Calculated properties

| Formula | Symmetry | Case | Functional | Remark | Result |
|---|---|---|---|---|---|
| CoRh<sub>3</sub>Bi<sub>4</sub>P<sub>4</sub> | P1, no. 1 | -1% biaxial strain in the (100) plane | CHGNet 0.3.0 (machine-learned potential) | - | mean atomic volume 19.8 A^3/atom |
| Bi2Ga2Te3S3 | Pm | - | rVV10 | - | enthalpy of formation -0.30 eV atom⁻¹ |
| Ca<sub>2</sub>ZnS<sub>3</sub> | P-3m1, no. 164 | - | WC | - | enthalpy of formation -1.80 eV atom⁻¹ |
| Y4HfZr3O14 | R-3m | - | GGA-PBEsol | - | mean atomic volume 12.8 A^3/atom |
| ScIn<sub>2</sub>YN<sub>4</sub> | Pmm2, no. 25 | - | SOGGA | - | hole eff. mass (directional harmonic avg.) 1.314 m0; shear modulus (VRH average) 36.86 GPa; E<sub>Hill</sub> 101.2 GPa; ν<sub>H</sub> 0.373; v<sub>L</sub> (polycrystal) 5.708 km/s |
| VNi | R-3m, no. 166 | - | r²SCAN | - | enthalpy of formation 0.02 eV atom⁻¹ |
| CAl<sub>4</sub>I<sub>6</sub>O | R3m, no. 160 | - | mBEEF | - | computed minimum vertical band gap 2.145 eV |
| ilmenite-type ZnGeO3 | R-3 | +2.25% shear strain between [0001] and [1-100] | GLLB-SC | doubtful | hole eff. mass (directional harmonic avg.) 2.757 m0 |